First-principles data

- monolayer ZrS2 on a polar monolayer of α-In2Se3-type Al2Se3, 1×1 on 1×1 cells, the polar layer strained to fit: r²SCAN+rVV10 (remark: not checked against measurements) biaxial strain of the α-In2Se3-type Al2Se3 layer -1.9 %, magnitude of the electrostatic potential difference between the vacua on either side of a lone α-In2Se3-type Al2Se3 layer on this lattice 2.004 V, in-plane biaxial strain of the ZrS2 layer 0.00 %
- the reaction Ti(N(CH3)2)3(Cp)* → Ti(N(CH3)2)2(Cp)* + N(CH3)2* on Si-terminated C54-TiSi2(111) precovered with 17.6 Ti per nm², 1.82 nm² cell: harmonic transition-state theory on optB88-vdW//rev-vdW-DF2 (remark: the same calculation in rev-vdW-DF2 missed its lab check on clean surfaces' barriers; the program warned about an electronic state; an adsorbed state may be short-lived; the surface itself rearranges; may be too fast, as any rise to the separated fragments isn't counted) decadic logarithm of the forward rate coefficient in s⁻¹ at 200 °C 6.7, decadic logarithm of the forward rate coefficient in s⁻¹ at 300 °C 7.7, decadic logarithm of the forward rate coefficient in s⁻¹ at 400 °C 8.4
- monoclinic HfO2, N_O-V_O complex, on O bonded to 4 Hf at 2.20 Å on average and O bonded to 4 Hf at 2.20 Å on average, magnetization 1 μB per cell at charge 0 and 0 μB per cell at charge -1, not the lowest-energy form at charge 0: HSE06 total mass-weighted distortion ΔQ (0/-1) 2.82 amu^½ Å, peak atomic displacement for the 0/-1 charge-state pair 0.10 Å
- Pr-doped monoclinic Hf0.5Zr0.5O2 (P21/c) with Pr on 12.5% of cation sites and charge-compensating vacancies on 3.12% of O sites, 0 GPa, Hf14Zr14Pr4O62 quasirandom supercell, single configuration: LDA one third of the trace of the static dielectric tensor at fixed strain 18.8, lowest principal clamped static permittivity ε^S 16.1, intermediate principal value of the clamped static dielectric tensor 19.4, maximum principal static dielectric constant, strain-clamped 20.9
- an O vacancy in amorphous In-Ga-Zn oxide (In:Ga:Zn = 1:1:2), 162-atom sample no. 7: HISS + transition-state theory with r²SCAN prefactors (remark: a learned potential made the glass; not checked against measurements; corrected for the glass's own relaxation) log10 of the diffusion prefactor in cm²/s (charge +2, 100 to 400 °C) -0.8
- Pca2₁ ZrO2 with 6.25% Ba on cation sites, compensated by vacancies on 3.12% of O sites, polar-phase (001) in-plane lattice, ε∥ = 0%, this phase in its lowest-energy epitaxial orientation, single quasirandom Zr30Ba2O62 supercell: r²SCAN (remark: not checked against measurements) energy relative to the polar orthorhombic Pca2_1 film 0.0 meV per formula unit
- Fe_Ti at the 180° domain wall parallel to (110) in the tetragonal phase of PbTiO3, a and b fixed to the SrTiO3 lattice, q = -1, defect site (0.5, 0.5, 0.5) in the paraelectric reference cell, 91 Å² of wall per defect: PBEsol on r²SCAN+rVV10 geometries (remark: not checked against measurements) clean-wall barrier for an equal wall area 0.330 eV
- rocksalt MgO, Li_Mg-Sc_Mg complex, charge 0, atom: Li with 6 O at 2.09 to 2.24 Å, part of the defect: r²SCAN ground-state partial charge on lithium from Bader analysis 0.86 e